{"formula": "AlAg2Pt2As", "sg": "P4mm", "case": "ε_biax = -0.5% in the (100) plane", "xc": "DFT-PBEsol", "density of states within about 0.2 eV of the Fermi energy [states/eV per atom]": 0.547, "energy relative to the unstrained structure [meV per atom]": 0.266, "direction-averaged in-plane stress σ_ip (positive for tension) [GPa]": -0.498}
{"formula": "YTe3 (yttrium tritelluride)", "sg": "Cmcm", "case": "under +3% shear between [010] and [001]", "xc": "DFT (LDA)", "density of states within about 0.2 eV of the Fermi energy [states/eV per atom]": 0.244}
{"formula": "VTi2Hf2N5", "sg": "I4/mmm", "xc": "LAK", "remark": "doubtful: the cells may be in different spin or electronic states, so their differences needn't come from the stated change", "density of states within about 0.2 eV of the Fermi energy [states/eV per atom]": 0.455}
{"formula": "VO2", "sg": "P42/mnm", "case": "on the lattice of NbO2", "xc": "DFT-PBEsol", "density of states within about 0.2 eV of the Fermi energy [states/eV per atom]": 0.683, "electron spin polarization in an energy window around E_F [%]": 99.33, "highest spin magnetic moment among all atomic sites [μ_B]": 1.108}
{"formula": "CuCo", "sg": "P63/mmc", "case": "-0.8% uniaxial deformation along [1-100]", "xc": "DFT-PBE", "density of states within about 0.2 eV of the Fermi energy [states/eV per atom]": 0.982, "average v_F [10⁵ m/s]": 3.226, "electron spin polarization in an energy window around E_F [%]": -64.86, "highest spin magnetic moment among all atomic sites [μ_B]": 1.569}
{"formula": "Cu4PtPdCo2", "sg": "P4mm", "case": "under 10 GPa", "xc": "DFT-PBE", "density of states within about 0.2 eV of the Fermi energy [states/eV per atom]": 0.700, "electron spin polarization in an energy window around E_F [%]": -48.18, "highest spin magnetic moment among all atomic sites [μ_B]": 1.707}
{"formula": "FeCo", "sg": "P-6m2", "case": "under +6.75% shear between [0001] and [11-20]", "xc": "DFT (r2SCAN)", "remark": "not the ground state", "density of states within about 0.2 eV of the Fermi energy [states/eV per atom]": 1.126, "electron spin polarization in an energy window around E_F [%]": -77.27, "highest spin magnetic moment among all atomic sites [μ_B]": 2.796, "measured": "unstrained FeCo (Pm-3m): ordered moment = 2.8 μB (for Fe, ordered alloy, approximate, neutron diffraction and magnetization)"}
{"formula": "SnGe2Si5", "sg": "P3m1", "case": "-0.8% biaxial strain in the (0001) plane", "xc": "rev-vdW-DF2", "density of states within about 0.2 eV of the Fermi energy [states/eV per atom]": 0.132}
{"formula": "VSnTe4", "sg": "P3m1", "xc": "PBE+D3(BJ)", "density of states within about 0.2 eV of the Fermi energy [states/eV per atom]": 0.740, "electron spin polarization in an energy window around E_F [%]": 52.85, "highest spin magnetic moment among all atomic sites [μ_B]": 1.597}
{"formula": "Pd2Ag3LiH4", "sg": "Amm2", "case": "+1% uniaxial deformation along [100]", "xc": "DFT (r2SCAN)", "density of states within about 0.2 eV of the Fermi energy [states/eV per atom]": 0.110}
{"formula": "GaSb2P2As", "sg": "P3m1", "xc": "DFT-PBEsol", "density of states within about 0.2 eV of the Fermi energy [states/eV per atom]": 0.266}
{"formula": "NiPdGe2", "sg": "Pmn21", "case": "+0.5% uniaxial deformation along [100]", "xc": "DFT-PBEsol", "density of states within about 0.2 eV of the Fermi energy [states/eV per atom]": 0.264, "energy relative to the unstrained structure [meV per atom]": 0.009, "longitudinal stress in uniaxial tension (+) or compression (−) [GPa]": 0.179}